With r2SCAN+rVV10, we obtain for K2TiTe2Se (space group P-1, no. 2) a 5p-projected electron count per Te site in the occupied bands of 4.8, a centroid of the occupied Te 5p PDOS (E_VBM = 0) of -1.10 eV, a 4p-projected electron count per Se site in the occupied bands of 4.7 and a centroid of the occupied Se 4p PDOS (E_VBM = 0) of -2.49 eV.